First-principles data

1. BiTa3O9(1 0 -2) surface [P21/m]: r²SCAN H adsorption energy at an anion site -0.26 eV
2. indium tungstate(1 0 0) surface [Pbcn]: r²SCAN ionisation energy 8.26 eV
3. Re3Se4Cl [P-1]: r²SCAN+rVV10 atomic volume 22.2 Å^3/atom
4. Cu10Hg3Zn2Sn5S20 [C2], Au-for-Cu substitution (Au_Cu): the study of a defect (r²SCAN, against HSE06's band edges) ΔE_f of the defect at midgap under optimal growth conditions for its formation 0.66 eV